1. Fe2CoNi (Pmmm): DFT-LDA formation energy per atom 0.01 eV per atom
2. Ge3Sn3N8 (R-3m): PET-OMAD-S (machine-learned potential) formation energy per atom -0.01 eV per atom